Simulation summary

gas-phase reaction SiBr4 + HF → SiFBr3 + HBr
functional: transition-state theory on r2SCAN-D4//PBE0-D3(BJ)
remark: not checked against measurements; the barrier from the reactants' complex may be much higher
log10 of the reaction frequency per molecule (s⁻¹) in 100 Pa of co-reactant at 200 °C: -8.8
log10 of the reaction frequency per molecule (s⁻¹) in 100 Pa of co-reactant at 300 °C: -6.6
log10 of the reaction frequency per molecule (s⁻¹) in 100 Pa of co-reactant at 400 °C: -5.1

gas-phase reaction Sn(NEt2)4 + NH3 → Sn(NH2)(NEt2)3 + HNEt2
functional: transition-state theory on r2SCAN-D4//PBE0-D3(BJ)
remark: not checked against measurements; the barrier from the reactants' complex may be much higher
log10 of the reaction frequency per molecule (s⁻¹) in 100 Pa of co-reactant at 200 °C: -1.1
log10 of the reaction frequency per molecule (s⁻¹) in 100 Pa of co-reactant at 300 °C: -0.6
log10 of the reaction frequency per molecule (s⁻¹) in 100 Pa of co-reactant at 400 °C: -0.2

gas-phase reaction Sb(SiMe3)3 + NH3 → Sb(SiMe3)2(NH2) + SiHMe3
functional: transition-state theory on ωB97M-V//PBE0-D3(BJ)
remark: not checked against measurements; the barrier from the reactants' complex may be much higher
log10 of the reaction frequency per molecule (s⁻¹) in 100 Pa of co-reactant at 200 °C: -24.0
log10 of the reaction frequency per molecule (s⁻¹) in 100 Pa of co-reactant at 300 °C: -19.3
log10 of the reaction frequency per molecule (s⁻¹) in 100 Pa of co-reactant at 400 °C: -16.0

gas-phase reaction InH3 + NH3 → InH2(NH2) + H2
functional: transition-state theory on r2SCAN-D4//PBE0-D3(BJ)
remark: not checked against measurements; the barrier from the reactants' complex may be much higher
log10 of the reaction frequency per molecule (s⁻¹) in 100 Pa of co-reactant at 200 °C: -2.9
log10 of the reaction frequency per molecule (s⁻¹) in 100 Pa of co-reactant at 300 °C: -1.7
log10 of the reaction frequency per molecule (s⁻¹) in 100 Pa of co-reactant at 400 °C: -0.9

gas-phase reaction SiH3(NSi2H6) + NH3 → SiH2(NH2)(NSi2H6) + H2, NSi2H6: disilylamido
functional: transition-state theory on ωB97M-V//PBE0-D3(BJ)
remark: not checked against measurements; the barrier from the reactants' complex may be much higher
log10 of the reaction frequency per molecule (s⁻¹) in 100 Pa of co-reactant at 200 °C: -13.6
log10 of the reaction frequency per molecule (s⁻¹) in 100 Pa of co-reactant at 300 °C: -10.9
log10 of the reaction frequency per molecule (s⁻¹) in 100 Pa of co-reactant at 400 °C: -8.9

gas-phase reaction Mg(NMe2)2 + NH3 → Mg(NH2)(NMe2) + HNMe2
functional: transition-state theory on CCSD(T)//PBE0-D3(BJ)
remark: not checked against measurements; the saddle lies below the separated products; the reactants first form a complex; the barrier from the reactants' complex may be much higher; at the collision or kT/h limit
log10 of the reaction frequency per molecule (s⁻¹) in 100 Pa of co-reactant at 400 °C: 6.9

gas-phase reaction Nb(NMe2)5 + H2O → Nb(NMe2)4(OH) + HNMe2
functional: transition-state theory on PBE0-D3(BJ)
remark: not checked against measurements; the reactants first form a complex; the barrier from the reactants' complex may be much higher
log10 of the reaction frequency per molecule (s⁻¹) in 100 Pa of co-reactant at 200 °C: 2.4
log10 of the reaction frequency per molecule (s⁻¹) in 100 Pa of co-reactant at 300 °C: 2.3
log10 of the reaction frequency per molecule (s⁻¹) in 100 Pa of co-reactant at 400 °C: 2.2

gas-phase reaction SiEt4 + H2O → SiEt3(OH) + C2H6
functional: transition-state theory on ωB97M-V//PBE0-D3(BJ)
remark: not checked against measurements; the barrier from the reactants' complex may be much higher
log10 of the reaction frequency per molecule (s⁻¹) in 100 Pa of co-reactant at 200 °C: -20.2
log10 of the reaction frequency per molecule (s⁻¹) in 100 Pa of co-reactant at 300 °C: -16.2
log10 of the reaction frequency per molecule (s⁻¹) in 100 Pa of co-reactant at 400 °C: -13.4